r2SCAN+rVV10 gives Bi1 Se6 Sn3(1 0 0) (space group P21/m) (top layer Sn, then Se and SnSe) a work function φ of 4.90 eV.
HSE predicts that a chemically disordered alloy of Lu0.375Bi0.625VO4 (space group I41/amd) has a theoretical band gap in the presence of spin-orbit coupling of 3.92 eV and a theoretical bowing parameter b of the energy gap of 1.52 eV.
r2SCAN+rVV10 gives Hf1 Te5(0 1 0) (space group Cmcm) (top layer 2 Te, then Te) a cleavage energy per unit area of 17.2 meV Å⁻² and an isotropic surface stress f (tensile positive) of -0.1 N/m.
r2SCAN+rVV10 predicts that Al1 Ba1 Sr1 Zn1 (space group R3m) has a magnetic moment of 0.20 μB per atom.
r²SCAN predicts that 4H-BaRhO3(0001) (top layer Rh, then BaO3) has a work function φ of 5.20 eV.
HSE predicts that a Cl dopant on an O site in benitoite-type BaSi4O9 (12l Wyckoff site, x = 0.11, y = 0.44, z = 0.11) has an E(+/-) - E_VBM of 4.51 eV and an E_CBM - E(+/-) of 1.68 eV.
HSE gives Sn on In's site next to a vacancy of Ga in InGaZnO4 (space group P2/m) (an ordered alloy) (remark: v_Ga can rearrange into a lower defect) a binding energy ((Sn_{In}-Va_{Ga}) (q = -2) formed from Sn_{In} (q = +1) + Va_{Ga} (q = -3), positive if bound) of 1.04 eV.
HSE predicts that a Sr dopant on a Zr site adjacent to a C dopant on an O site in m-ZrO2 has a binding energy (Fermi energy at the conduction band edge, positive if bound) of -1.45 eV.
r²SCAN predicts that a neutral Zn vacancy in ZnCN2 (space group I-42d) (Zn-rich) has a defect formation enthalpy ΔHf of 5.30 eV.
DD-RSH-CAM predicts that a Li dopant on a Sr site in Mg1 Si1 Sr1 (space group Pnma) has an E(0/-) - E_VBM of 0.00 eV and an E_CBM - E(0/-) of 0.27 eV.
r²SCAN predicts that Cu2 Dy1 Ge2(1 0 1) (space group I4/mmm) (top layer a half-occupied layer of Dy, then Cu) has a work function φ of 3.28 eV.
r2SCAN+U predicts that Cl1 Cs1 Mn2 O7 V2(0 1 0) (space group Pma2) (top layer a half-occupied layer of Mn2Cl2, then Cs, from the bulk band edges) has an E_vac − E_VBM of 5.80 eV.
HSE gives a Ni dopant on a Ba site in tetragonal perovskite BaTiO3 (remark: By its imaginary polar vibration the perfect crystal would distort at 0 K, and these numbers are for the undistorted form) an E_ZPL (electron capture, initial charge +1) of 2.06 eV, a structural relaxation energy after a defect of charge +1 captures an electron of 0.93 eV, an average phonon energy for electron capture in charge state +1 of 72 meV, a lower-bound Huang-Rhys factor for capture of an electron by the defect with charge +1 of 12.9, a classical electron capture barrier ΔEb (initial charge +1) of 0.34 eV and a PL peak position for radiative electron capture by the +1 charge state of 1.12 eV.
r²SCAN predicts that a random alloy of Ti2Ga0.75Ge0.25C (space group P63/mmc) has an E_f of -0.87 eV per atom.
r²SCAN predicts that the H interstitial adjacent to a Be dopant on a Ga site in CuAu-I ordered InGaAs2 (modeled as an ordered alloy) has a binding energy ((Be_{Ga}-H_{i}) (q = 0) formed from Be_{Ga} (q = -1) + H_{i} (q = +1), positive if bound) of 0.62 eV.
r2SCAN+rVV10 predicts that Al3 Cl12 Tb1(10-10) (space group P3112) (top layer 2 Cl, then 2 Al, 4 Cl, 2 Cl, Tb (out of TbCl2) and 4 Cl and, on the other side, top layer 2 Cl, then 2 Cl (out of TbCl2), 2 Al, 2 Cl, 2 Cl, 2 Cl and Tb2Cl6) has an average surface energy of the two slab faces of 0.11 J m⁻², a filled surface-state level above Ev of 0.58 eV and a mean tensile surface stress τ (in-plane average) of 0.0 N/m.